At the DFT-PBEsol level, the band of the symmetric Mo-N stretch of N bonded to three Ga and Mo (mixed with the Ga-N stretch of N bonded to three Ga and Mo; one mode per cell) at the reacting site after the step MoO2Cl2 → MoO2Cl* + Cl* on GaN(10-10) (bare) (computational cell 1.0 nm² in area) (remark: the product may have lower forms) shows a mean length of the stretching bonds of 2.008 Å.
According to rev-vdW-DF2//r2SCAN+rVV10, the reaction H(surface) + 1/2 Cl2(g) → Cl(surface) + 1/2 H2(g) on H-capped 4H-SiC(0001) with 3.1 H per nm² swapped for Cl (one H on every top Si before exchange) (periodic surface cell, 0.98 nm² in area) (remark: r2SCAN+rVV10 missed its lab check on metals; on the hexagonally stacked one of this polytype's two terraces) has a mean reaction energy (from zero up to this coverage) of -1.80 eV.
At the r2SCAN-D4//ωB97X-D3(BJ) level, the gas-phase protolysis Ru(C2H5)Cp(CO)2 + CH<sub>3</sub>SH → Ru(C<sub>2</sub>H<sub>5</sub>)(CH<sub>3</sub>S)(CO)<sub>2</sub> + CpH (remark: the same calculation in ωB97M-V missed its lab check on activation energies; the saddle lies below the separated products; part of the path wasn't followed, so the barrier may be higher) shows an activation enthalpy at 298 K (from separated reactants, singlet path) of 80.9 kJ/mol.
At the r2SCAN on r2SCAN+rVV10 geometries level, a surface Si atom (bonded to O and 2 Si, and to Br of the adsorbate; 1.5 Å below the adsorbate-free surface's top heavy atom) beside reacted Br2 (split into 2 × Br (on Si)) on (OH + H)/Si(100)-(2×1) (one pair per dimer, all OH on one side of the row) (adsorbed at a surface density of 0.85 × 10¹⁴ per cm²) (remark: the surface is metastable, as it has a lower form; other products may be lower) shows a Bader charge of Si (ground state) of 1.22 e and a Bader charge of Si (with the core hole, counting its charge) of 0.38 e.
At the DFT-r2SCAN level, tungsten diffusing through bulk rhodium (remark: this method missed its lab check) shows a migration barrier of the pair of substitutional W and a vacancy on Rh sites of 2.44 eV.
According to rev-vdW-DF2, a stack of α-In2Se3 (fourfold side up), α-In2Se3 (fourfold side down) and α-In2Se3 (fourfold side down) (bottom to top) in AcBbA CaAbC BcCaB stacking (site order: bottom to top, uppercase = anion) (remark: not checked against measurements; rough, as the gap is nearly or fully closed) has a valence band maximum relative to the vacuum above of -6.480 eV and a conduction band minimum relative to the vacuum above of -6.562 eV.
At the HSE06 ΔSCF on r2SCAN+rVV10 geometries level, an O atom (bonded to C and Ti; accepting an H bond from O; one of 4 alike) of intact adsorbed Ti(OEt)4 on α-Al<sub>2</sub>O<sub>3</sub> (0001) (hydroxylated, bridging OH: 15.3 nm⁻²) (adsorbed at a surface density of 0.73 × 10¹⁴ per cm²) (remark: its lab check passed, but had no case like this) shows a core-level O 1s binding energy (from the vacuum level of the adsorbate-free surface, calibrated to one measured line) of 535.86 eV and a core-level O 1s binding-energy shift (relative to the substrate's own line) of 1.71 eV.
According to HSE06 ΔSCF on r2SCAN geometries, an In atom (neighbours O at 2.12, 2.13, 2.14, 2.16, 2.19 and 2.24 Å; nearest metal Zn at 3.05 Å; 2.8 Å from the defect) at interstitial H (charge +1; as a hydroxyl; nearest metals Ga at 2.3 Å, In at 2.5 Å, Zn at 2.5 Å, In at 2.8 Å and In at 3.4 Å) in non-crystalline InGaZnO<sub>4</sub> (remark: not checked against measurements; a learned potential made the glass; includes a lasting rearrangement of the glass; without the cell's charged background, about 0.2 eV higher per unit of positive charge) has a core-level In 3d binding-energy shift (relative to its element's mean in the defect-free film) of -0.65 eV.
According to harmonic transition-state theory on rev-vdW-DF2, the reaction Ir(C2H4)(Cp)* → Ir(C2H4)* + (Cp)* on Ir(100) (remark: this method missed its lab check on barriers; an adsorbate's ring lies on the surface, and has nearly left its metal) has a log10 of the forward rate constant in s⁻¹ (200 °C) of 5.8, a log10 of the forward rate constant in s⁻¹ (300 °C) of 7.0 and a log10 of the forward rate constant in s⁻¹ (400 °C) of 7.9.
According to DFT-HSE06, Cl_Se + Cl_Se (top–bottom nearest neighbors) in WSe<sub>2</sub> (2H, free-standing monolayer) has a highest stable charge of 2 e and a lowest stable charge of -1 e.
At the DFT-HSE06 level, the F<sub>O</sub>–Si<sub>Ge</sub> center in alpha-quartz GeO<sub>2</sub> (charge 0, spin 1/2, about C1 symmetry, nucleus: F with 1 Si at 1.60 Å, part of the defect, 2.54 Å from the atom with the most spin) (remark: this charge is never the stable one) shows a net spin on the atom (in its Voronoi cell) of 0.093 electrons, a net s spin on the atom (in its PAW sphere) of 0.006 electrons and a net p spin on the atom (in its PAW sphere) of 0.036 electrons.
According to RPBE//rev-vdW-DF2, the surface reaction SiH<sub>3</sub>N(CH<sub>3</sub>)<sub>2</sub>(a) → N(CH<sub>3</sub>)<sub>2</sub>(a) + SiH<sub>3</sub>(a) on Si-terminated NbSi<sub>2</sub>(10-12) with Br preadsorbed at 6.5 atoms nm⁻² (slab area 1.53 × 10⁻¹⁴ cm² per cell) (remark: the surface itself rearranges; it binds differently on the clean surface) has an energy of the transition state less that on the clean surface, both relative to the gas of 3.28 eV.
At the HISS level, Ir<sub>Ga</sub> in GaP (net spin moment: 0 μB for charge +2, 1 μB for charge +1) (remark: such values missed their lab check) shows a relaxation energy (charge +2, from the geometry of charge +1) of 0.21 eV, a Huang Rhys factor (charge +2, from the geometry of charge +1) of 10, an effective phonon energy (charge +2, along the +2/+1 configuration coordinate) of 18 meV, a relaxation energy (charge +1, from the geometry of charge +2) of 0.22 eV, a Huang Rhys factor (charge +1, from the geometry of charge +2) of 11 and an effective phonon energy (charge +1, along the +2/+1 configuration coordinate) of 20 meV.
At the rev-vdW-DF2 level, RuO4 adsorbed on Ru/Si-terminated CsCl-type RuSi(110) precovered with 7.2 CH3 per nm² (slab area 0.97 × 10⁻¹⁴ cm² per cell) (remark: this method missed its lab check on clean surfaces; the surface itself rearranges; an adsorbed state may be short-lived) shows an adsorption energy (negative if bound) of -4.04 eV and a change in adsorption energy from the clean surface (positive if weaker) of 0.71 eV.
At the optB88-vdW//rev-vdW-DF2 level, loss of one Cl atom from adsorbed MoCl<sub>4</sub> to the surface, forming MoCl<sub>3</sub>* and Cl*, on Si-terminated Mo<sub>5</sub>Si<sub>3</sub>(110) (remark: the same calculation in rev-vdW-DF2 missed its lab check; a bond is so stretched that an adsorbate may be little more than its pieces; the path may not begin at the reactant's pose; it probably has a faster way to split) shows an activation barrier from the adsorbed reactant of 0.01 eV.
At the LAK on r2SCAN geometries level, an O atom (bonded to 4 In; 3.04 Å from the defect) at an O vacancy holding one H (charge +1; as H on metal; the missing O was bonded to 2 In and 1 Ga; nearest metals Ga at 2.0 Å, In at 2.3 Å, In at 2.7 Å, Zn at 3.7 Å and Ga at 3.8 Å) in amorphous 10:1:1 indium-gallium-zinc oxide (remark: such values missed their lab check; a learned potential made the glass) shows a quadrupole coupling C_Q of ¹⁷O of -3.45 MHz.
According to RPBE//r2SCAN+rVV10, the reaction Sc* + pyridine(g) → Sc(py)* (py = pyridine) at a top Sc atom (originally bonded to 6 F) on ScF<sub>3</sub>(100) surface at a six-coordinate site (periodic surface cell, 1.62 nm² in area) (remark: not checked against measurements; a state may be metastable) has a reaction energy of the ligand's uptake of -0.18 eV.
At the DFT-HSE06 level, the B<sub>Si</sub>–Mg<sub>Si</sub> center in beta-N<sub>4</sub>Si<sub>3</sub> (charge 0, spin 1/2, about C1 symmetry, nucleus: N with 1 N at 1.44 Å and 3 Si at 1.88 to 2.03 Å, 1.44 Å from the atom with the most spin) shows a principal ¹⁴N hyperfine value (smallest in size) of 3.94 MHz, a principal ¹⁴N hyperfine value (middle in size) of -5.93 MHz, a principal ¹⁴N hyperfine value (largest in size) of -6.30 MHz and a core-polarization part of the isotropic ¹⁴N hyperfine coupling of -1.99 MHz.
At the optB86b-vdW on r2SCAN geometries level, diffusion of interstitial Mg in tetragonal CNTi<sub>2</sub> [I4<sub>1</sub>/amd, No. 141] (chemically ordered alloy) (remark: not checked against measurements) shows a migration barrier (along [100]) of 1.08 eV, a migration barrier (in all three dimensions) of 1.37 eV and a solution energy at the highest saddle (against bulk Mg) of 9.75 eV.
According to r2SCAN with a full core hole, an O atom (neighbours Ga at 1.82 Å (which has 4 O), Ga at 1.84 Å (5 O), In at 2.14 Å (6 O)) in a-InGaO (In:Ga = 3:1) (non-defective cell, melt-quench realization 7, spectrum broadened by 1 eV, photon energies calibrated using the experimental ZnO peak) (remark: such values missed their lab check; a learned potential made the glass) has an onset of the O K-edge absorption (where the cross-section reaches 0.25 Mb) of 532.49 eV, a centroid of the O K-edge absorption (over 528 to 548 eV) of 538.89 eV, a peak energy of the O K-edge absorption (1st of 2 peaks) of 535.4 eV and a peak energy of the O K-edge absorption (2nd of 2 peaks) of 539.9 eV.
At the DFT-PBEsol level, diffusion of interstitial Ru in tetragonal HfO<sub>4</sub>Si [I4<sub>1</sub>/amd, No. 141] (path: the lowest for long-range travel along one line, charge +2) (remark: a change of spin could lower the barrier; not checked against measurements) shows a migration barrier of 2.32 eV and a migration volume (positive if pressure raises the barrier) of 6.1 Å³.
According to DFT-HSE06, N on O's site near the interface of amorphous Al2O3 on amorphous InGaZn4O7 (1.0 Å into the amorphous InGaZn4O7 from interface 1, at a site bonded to 1 Al + 2 Ga + 1 Zn) (remark: one site in one model) has a net spin moment (charge state +1) of 0.00 μB, a length of the N atom's shortest bond, to O (charge state +1) of 1.422 Å and an intrinsic atomic orbital (IAO) charge of the N atom (charge state +1) of -0.65 e.
According to DFT-PBEsol, TiSi<sub>2</sub> (Strukturbericht C54), (131) twin boundary, Co on Si site (areal solute density 1/0.73 nm⁻², indices referred to a cell with a < b < c) (remark: not checked against measurements) has a Rice-Wang change in the work of separation per solute atom (negative if embrittling) (solute left where the cleavage finds it) of 0.90 eV.
At the optB86b-vdW on r2SCAN geometries level, Ca<sub>Ni</sub> in trigonal Al<sub>3</sub>Ni<sub>2</sub> [P-3m1, No. 164] (remark: not checked against measurements) shows a solution energy (against bulk Ca and bulk Ni) of 4.42 eV.
At the r2SCAN+rVV10//rev-vdW-DF2 level, (CH<sub>3</sub>)<sub>3</sub>CNH<sub>2</sub> on Ru(0001) precovered with 1.3 ethylbenzene molecules per nm² (1.59 nm² cell, PhEt: ethylbenzene) (remark: the same calculation in rev-vdW-DF2 missed its lab check on clean surfaces) shows an adsorption energy (negative if bound) of -1.37 eV.
At the r2SCAN on r2SCAN+rVV10 geometries level, a surface W atom (bonded to 10 W, and to Cl of the adsorbate; level with the adsorbate-free surface's top heavy atom; one of 4 alike) beside intact adsorbed Si2Cl6 on clean W(110) (adsorbed at a surface density of 0.88 × 10¹⁴ per cm²) (remark: at best metastable, as a reacted form is lower) shows a Bader charge of W (ground state) of 0.02 e and a Bader charge of W (with the core hole, counting its charge) of -0.55 e.
According to HSE06 on r2SCAN geometries, an In atom (bonded to 6 O; to 7 O without the defect; 2.26 Å from the defect) at an O vacancy holding one H (charge +1; as H on metal; the missing O was bonded to 2 In and 2 Ga; nearest metals Ga at 1.6 Å, In at 2.2 Å, In at 2.3 Å, Ga at 2.6 Å and Ga at 3.6 Å) in amorphous In-Ga oxide (In:Ga = 1:1) (remark: such values missed their lab check, which had only other elements; a learned potential made the glass) has a quadrupole coupling C_Q of ¹¹⁵In of -99 MHz.
According to DFT-r2SCAN, an O vacancy with one H inside, in amorphous InAlO (cation ratio In:Al = 2:1) (E<sub>F</sub> at the CBM, chemical potentials referenced to ½O<sub>2</sub> and ½H<sub>2</sub>) (remark: a learned potential made the glass; not checked against measurements; some of its traps are shallow in r2SCAN, and may ionise in a larger cell; at some sites another trap is over 1 eV lower) has a standard deviation over sites of the formation energy (charge -1) of 0.80 eV.
At the r2SCAN+rVV10 level, the band of the bend of OH bonded to Si (mixed with the motion of the slab's own bonds; the lower in wavenumber of 2 such; one mode per cell) at the reacting site before the step O-H* + Si2Cl6 → O-Si(SiCl3)Cl2* + HCl (SiCl3 = trichlorosilyl) on SiO<sub>2</sub> (amorphous, surface OH: 4.1 nm⁻²) (computational cell 1.5 nm² in area) (remark: one small patch, and a learned potential made the glass; less sure, as it couples to atoms that were held) shows a share of the named motion in the band of 70 %.
At the r2SCAN on r2SCAN+rVV10 geometries level, a vacuum-separated Hf<sub>0.5</sub>Zr<sub>0.5</sub>O<sub>2</sub> (100) slab containing 5 cation planes and constructed from the tetragonal structure (space group P42/nmc) (indexed with a = 3.6 Å, b = 3.6 Å, c = 5.2 Å, alternating Hf/Zr layers, no adsorbates) (remark: not checked against measurements; it may have no barrier to the lower form; only metastable) shows a surface energy (mean of both faces) of 1.66 J/m², an energy relative to the bulk monoclinic (P21/c) phase of 880.9 meV per cation and a magnitude of the difference between its faces' vacuum levels of 0.00 eV.
According to r2SCAN+rVV10, HNMe2 adsorbed on bare Ni(100) (molecularly adsorbed at 1.04 per nm²) has a shortest bond from adsorbate N to surface Ni of 2.02 Å and a largest change in C-N bond length on adsorption of 0.022 Å.
According to CCSD(T)//ωB97X-D3(BJ), the reaction of Ga(CH<sub>3</sub>)(NH<sub>2</sub>)<sub>2</sub> with NH<sub>3</sub> to form Ga(NH<sub>2</sub>)<sub>3</sub> and CH<sub>4</sub> in the gas phase has a reaction enthalpy at 298 K of -40.4 kJ/mol.